First-principles data

Formula; Symmetry; System; Theory; Remark; Result
vacant O site near the boundary between non-crystalline HfO2 and non-crystalline InGa3Zn2O8; -; 2.0 Å into the amorphous HfO2 from interface 2, total charge +1, reaction: H in the O vacancy → the vacancy + H on a nearby anion; r²SCAN; "one path at one site in one model; may include a change elsewhere in the stack; the products have a lower arrangement; only H's modes are counted; not checked against measurements"; "zero-point correction to the forward barrier (with hydrogen) -0.066 eV; zero-point correction to the forward barrier (with deuterium) -0.047 eV; zero-point correction to the reverse barrier (with hydrogen) -0.173 eV; zero-point correction to the reverse barrier (with deuterium) -0.122 eV; zero-point correction to the reaction energy (with hydrogen) 0.107 eV; zero-point correction to the reaction energy (with deuterium) 0.075 eV"
amorphous indium gallium oxide with an atomic In:Ga ratio of 3:1; -; "O atom (of a hydroxyl; neighbours In at 2.17 Å (which has 5 O), In at 2.32 Å (6 O), In at 2.37 Å (6 O); H at 0.978 Å; 0.98 Å from the defect) at interstitial H (charge -1; as a hydroxyl; nearest metals In at 2.6 Å, In at 2.7 Å, In at 2.8 Å, In at 2.9 Å and In at 3.1 Å)"; HSE06 on r2SCAN geometries; "such values missed their lab check; a learned potential made the glass; it may ionize in a larger cell; metals trap two of the electrons, and in HSE06 such forms are almost never as stable as charge +1"; "quadrupole coupling C_Q of ¹⁷O -4.85 MHz; field-gradient asymmetry η 0.32"
non-crystalline In–Ga–Zn oxide with [In]:[Ga]:[Zn] = 1:1:4; -; "O atom (bonded to 4 Zn; 3.03 Å from the defect) at an O vacancy (charge 0; the missing O was bonded to 1 Ga and 3 Zn; nearest metals Zn at 1.5 Å, Ga at 1.6 Å, Zn at 2.2 Å, Zn at 2.6 Å and Zn at 2.8 Å)"; HSE06 on r2SCAN geometries; "such values missed their lab check; a learned potential made the glass; includes a lasting rearrangement of the glass; the sign means little, as η is near 1"; quadrupole coupling C_Q of ¹⁷O -2.58 MHz
amorphous HfO2 with 6.7 OH/nm²; -; "reaction O-H* + Hf(NMe2)4 → O-Hf(NMe2)3* + HNMe2 (Hf(NMe2)4 = tetrakis(dimethylamido)hafnium) at a full inhibitor layer of methoxytrimethylsilane (bound by SiMe3(OMe) + H* → SiC3H9* + CH4O; 2.5 per nm²), less one molecule per cell,, cell footprint 1.19 nm², gas pressure set to 10 Pa"; transition-state theory on r2SCAN+rVV10; "not checked against measurements; from a constrained structure, not a true saddle; one patch of a glass that a learned potential made; with estimated vibrations"; "log10 of the prefactor of the reaction from the adsorbed state in s⁻¹ (250 °C) 9.9; log10 of the rate constant of the reaction from the adsorbed state in s⁻¹ (250 °C) 11.9; log10 of the reverse rate constant in s⁻¹ (250 °C) 11.4; log10 of the reaction probability per collision (250 °C) 0.0"
an isolated pair of neutral C and O atoms; -; lowest electronic state found, head-on collision, by centre-of-mass energy; scalar-relativistic Hartree-Fock; not checked against measurements; "distance of closest approach (at 1000 eV) 0.2166 Å; distance of closest approach (at 3000 eV) 0.1175 Å"
a Si dangling bond (backed by two C and one N) near the interface of nitrided SiO2 on 4H-SiC(11-20); -; 0.6 Å into the 4H-SiC from interface 2, total charge 0, reaction: Si• + NH3 → Si-NH2 + H; RPBE; "one path at one site in one model; the bonds that change differ from those named; not checked against measurements"; "energy of the initial state relative to the neutral dangling bond alone and NH3 in the gas 0.14 eV; energy of the transition state relative to the neutral dangling bond alone and NH3 in the gas 1.88 eV; energy of the final state relative to the neutral dangling bond alone and NH3 in the gas 1.54 eV"
clean TiN(100); -; "reaction MoCl5 → MoCl4* + Cl* at a full inhibitor layer of butanethiol (bound by BuSH → C4H9S* + ½ H2; 5.6 per nm²), less one molecule per cell,, cell footprint 1.78 nm², gas pressure set to 10 Pa"; transition-state theory on r2SCAN+rVV10; "not checked against measurements; from a constrained structure, not a true saddle; other bonds change too; the adsorbed precursor is ionized, so this holds only at about one per cell; the inhibitors move aside, over an unknown barrier; the reference layer relaxed to a lower form; the top may be a constrained point on the way into the layer; with estimated vibrations"; "log10 of the net rate per site in s⁻¹, ignoring competing reactions (250 °C) -2.9; log10 of the net rate per site in s⁻¹, ignoring competing reactions (400 °C) -2.4; log10 of the net rate per site in s⁻¹, ignoring competing reactions (550 °C) -2.1"
reaction EtCpH* → (EtCp)* + H* on Si-terminated CoSi2(111); -; EtCpH: 1-ethylcyclopentadiene; optB88-vdW//rev-vdW-DF2; not checked against measurements; reaction energy (each species adsorbed separately) 0.05 eV
short-circuited Al(111)/wurtzite Al0.67Sc0.33N(0001)/Al(111) capacitor; -; 8 cation planes thick, ordered alloy with zigzag chains of the rarer cation, fcc Al strained to fit the film, abrupt single-domain model, with 1/3 N added for each outermost cation at its top interface, polarized toward the top interface; PBEsol with a finer k-mesh on r2SCAN+rVV10 geometries; "not checked against measurements; an electrode reconstructed; an electrode reconstructed in the reference capacitor; includes any change in the interface's reconstruction"; energy change from the stoichiometric interface (relative to N2 at 0 K, uncorrected) -2.30 eV per N added
fcc Rh; -; substitutional Pd impurity (PdRh); PBEsol; this method missed its lab check; "relaxation volume 1.0 Å³; slope of the formation energy with tensile biaxial strain in the (111) plane -27 meV/%; slope of the formation energy with tensile strain under uniaxial stress along [100] -7 meV/%"
monoclinic ZrO2; P21/c; Al on Zr's site next to interstitial H, charge 0; r²SCAN; -; Bader charge of Zr (mean over 2 atoms 3.8 Å from the defect's centre) 2.66 e
reaction CH* → C* + H* on Si-terminated IrSi(011) (axes b < a < c); -; -; harmonic transition-state theory on rev-vdW-DF2; "this method missed its lab check on barriers; the surface itself rearranges"; "log10 of the forward rate constant in s⁻¹ (200 °C) -0.7; log10 of the forward rate constant in s⁻¹ (300 °C) 1.7; log10 of the forward rate constant in s⁻¹ (400 °C) 3.5; log10 of the backward rate constant in s⁻¹ (300 °C, per site at unit coverages) 6.8"
gas-phase reaction of PtCl2(CO)2 with CH4 giving the oxidative-addition product PtH(CH3)Cl2(CO)2; -; -; PBE0-D3(BJ)//ωB97X-D3(BJ); the same calculation in ωB97M-V missed its lab check on transition metals' reaction enthalpies; reaction enthalpy at 298 K 149.9 kJ/mol
SF4 on clean NiSi(010) (Pnma setting, b the shortest axis); -; coverage 0.89 per nm², reacted: split into SF2 (on Ni) and 2 × F (on Si), 2 S-F bonds opened; vdW-DF2; "not checked against measurements; the thin slab distorts; the surface is metastable, as it has a lower form; other products may be lower"; reactive adsorption energy from the gas (negative if exothermic) -4.96 eV
polar orthorhombic (Pca21) HfO2 with Si on 3.12% of the cation sites; -; stress-free, one quasi-random Hf31SiO64 cell, uniform polarization reversal through the tetragonal structure; PBEsol; "the same calculation in r2SCAN+rVV10 missed its lab check; real films switch at far lower fields"; "intrinsic coercive field from the path's steepest slope (forward) 12.8 MV/cm; intrinsic coercive field from the path's steepest slope (backward) 12.7 MV/cm"
atomic S adsorbed on β-Si3N4(0001) with 6.0 NH2 and 6.0 NH per nm²; -; coverage 0.67 per nm²; rev-vdW-DF2//r2SCAN+rVV10; "not checked against measurements; at best metastable, as a reacted form is lower in r2SCAN+rVV10"; adsorption energy (negative if bound) -2.04 eV
diamond cubic Si; Fd-3m, cubic; In–Si complex (In_Si–Si_i), charge 0, spin 1/2, about Cs symmetry, nucleus: In with 5 Si at 2.44 to 2.79 Å, part of the defect, 2.52 Å from the atom with the most spin; PBEsol on HSE06 geometries; "probably depends on the cell's size; the isotropic part lacks core polarization"; "isotropic ¹¹⁵In hyperfine coupling a 34.9 MHz; axial ¹¹⁵In hyperfine coupling b (A∥ = a + 2b) 13.0 MHz"
Al5Mo; R-3c, rhombohedral; -; LAK; not checked against measurements; "ballistic conductance per area (across the (0001) plane) 0.374 ×10¹⁵ S/m²; ballistic conductance per area (across the (10-10) plane) 0.345 ×10¹⁵ S/m²; ballistic conductance per area (across the (11-20) plane) 0.341 ×10¹⁵ S/m²; ballistic conductance per area (across the (10-11) plane) 0.346 ×10¹⁵ S/m²; ballistic conductance per area (mean over all planes) 0.349 ×10¹⁵ S/m²"
non-crystalline In–Ga–Zn oxide with [In]:[Ga]:[Zn] = 2:1:2; -; "O atom (bonded to 1 In and 3 Zn; 2.78 Å from the defect) at interstitial H (charge -1; as H on metal; nearest metals Zn at 1.7 Å, Zn at 1.7 Å, In at 2.7 Å, In at 3.2 Å and Zn at 3.4 Å)"; r²SCAN; "not checked against measurements; a learned potential made the glass; usually not the lowest form at this charge; without the cell's charged background, about 0.2 eV higher per unit of positive charge; with the core hole its sign may differ"; "initial-state O 1s binding-energy shift (relative to its element's mean in the defect-free film) 0.28 eV; initial-state O 1s binding-energy shift (relative to the same atom without the defect) -0.20 eV"
amorphous TiO2 with 4.1 OH/nm²; -; reaction O-H* + MoO2Cl2 → O-MoO2Cl* + HCl, cell footprint 1.46 nm², gas pressure set to 10 Pa; transition-state theory on optB88-vdW//r2SCAN+rVV10; "not checked against measurements; one patch of a glass that a learned potential made"; "Arrhenius activation energy of desorption of the gaseous product (250 °C) 0.41 eV; log10 of the rate constant of desorption of the gaseous product in s⁻¹ (250 °C) 11.3"
non-crystalline In–Ga–Zn oxide with [In]:[Ga]:[Zn] = 1:3:2; -; O atom (neighbours Ga at 1.83 Å (which has 4 O), Ga at 1.83 Å (5 O), Zn at 1.89 Å (4 O)), pristine, quenched model 4, 1 eV broadening, energies calibrated against the measured ZnO peak; r2SCAN with a full core hole; "such values missed their lab check; a learned potential made the glass"; "onset of the O K-edge absorption (where the cross-section reaches 0.25 Mb) 533.14 eV; centroid of the O K-edge absorption (over 528 to 548 eV) 538.80 eV; peak energy of the O K-edge absorption (1st of 2 peaks) 535.6 eV; peak energy of the O K-edge absorption (2nd of 2 peaks) 539.4 eV"
hydroxylated α-Al2O3(0001), with 15.3 bridging OH per nm²; -; reaction O-H* + W(NtBu)2(NMe2)2 → O-W(NtBu)2(NMe2)* + HNMe2 (first ligand exchange), 1.37 nm² cell; r2SCAN+rVV10; "this method missed its lab check on barriers; a lower path may exist; includes a rearrangement after desorption"; overall barrier (largest rise from any state to a later one, desorption included) 0.75 eV
reaction of Si(OSiH3)2(OCH3)–OSiH3 (model compound for SiO2) with HF and the H3O⁺ ion that cleaves the Si–O linkage in water; -; 3 more waters included explicitly, 1 mol dm⁻³ etchant with its components already associated, proceeds associatively; ωB97M-V/SMD//B3LYP-D4; this method missed its lab check; "gas-phase electronic part of the Gibbs energy barrier at 25 °C -72.0 kJ/mol; continuum solvation part of the Gibbs energy barrier at 25 °C 63.4 kJ/mol; zero-point part of the Gibbs energy barrier at 25 °C 8.6 kJ/mol; thermal enthalpy part of the Gibbs energy barrier at 25 °C -1.7 kJ/mol; entropic (-TΔS) part of the Gibbs energy barrier at 25 °C 63.5 kJ/mol"
Si(OH)3-OSiH3 cluster model of SiO2 at the second transition state of Si–O cleavage by F⁻(aq); -; "4 further explicit waters, etchant at 1 mol/L, associative path; at this point: Si-O breaks"; B3LYP-D4/C-PCM; -; "Si-O distance (bond to the leaving group) 2.378 Å; magnitude of the imaginary frequency 98 cm-1"